{"compound": "Pd2RhSe4", "space_group": "P-1, triclinic", "method": "r²SCAN", "mean Pd Bader volume [Å³]": 16.9, "mean Rh Bader volume [Å³]": 15.7, "mean Se Bader volume [Å³]": 21.6}